Within r2SCAN, the monoclinic Hf3CoGe3 (10-1) surface in C2/m, #12 (no spin) is found to have a work function Φ of 3.79 eV.
Within an optimally tuned hybrid (PBE-based, with a spin-orbit correction), monoclinic SrZnB2O5 in C2, #5 is found to have a calculated energy difference ΔEg between the smallest direct and fundamental band gaps using the optimally tuned (OT) hybrid of 0.53 eV.
tetragonal NiZn4 in I4/m, #87 was studied in r2SCAN, where its calculated energy band gap equals 0.00 eV.
Within r2SCAN+rVV10, orthorhombic Dy3SnSe2 in Immm, #71 is found to have an atomic volume of 25.5 Å3/atom.